Calculated properties

| Crystal | System | Method | Remark | D(E) averaged from about 0.2 eV below to about 0.2 eV above E$_{F}$ [states/eV per atom] |
|---|---|---|---|---|
| CrNbC$_{2}$ | thin (11$\bar{2}$0)-oriented layer, about 7 Å thick (on the ordered crystal's own axes) | PBE | doubtful | 0.845 |